Simulation summary

| Compound | Symmetry | Theory | Result |
|---|---|---|---|
| Sc₂NiPdGa₄ | Amm2 | DFT-r2SCAN | L* (CIELAB colour) 77; a* coordinate in CIELAB color space 0.00; color parameter b* 3; C* 3 |
| BaSrPd₄Ge₂ | P-6m2 | DFT-r2SCAN | product of resistivity and electron mean free path along the least favourable axis 249 ×10⁻¹⁶ Ω m² |
| Cu₆AgGa₆ | Immm | DFT-r2SCAN | interband contribution to ε_2 at 3 eV 12; interband contribution to ε_2 at 5 eV 5.7 |
| Zr₂TaGe₂ | P4/mbm | DFT-r2SCAN | unscreened free-carrier plasma energy ħω_p 3.49 eV; smallest principal value of unscreened ħω_p 3.26 eV; first (lowest) plasmon energy 18.56 eV; solar-weighted absorptance of an optically thick sample 48 %; visible light transmittance of a 10 nm film 29 %; spectral extent of optical hyperbolicity 0.00 eV |
| Mn₄Co₇As₆ | Im-3m | DFT-r2SCAN | net magnetic moment μ 1.47 Bohr magnetons per atom |
| Ca₂InGaO₅ | Cmc2₁ | r2SCAN shifted to the HSE06 gap | long-wavelength refractive index 1.88; ε_inf 3.52; index of refraction at 589 nm 1.91; long-wavelength Δn 0.025; optical anisotropy Δn (589 nm) 0.027; Abbe coefficient 35 |
| BaSrNi₄V₄O₁₆ | I-4c2 | r2SCAN+U | average Bader volume of Ba 22.2 Å³; average Bader volume of Sr 17.1 Å³; average Bader volume of Ni 8.6 Å³; average Bader volume of V 7.4 Å³; average Bader volume of O 13.2 Å³ |
| Ba₂Pd₄Sn₃Ge | P-4m2 | DFT-r2SCAN | N(E_F) 0.54 per eV per atom |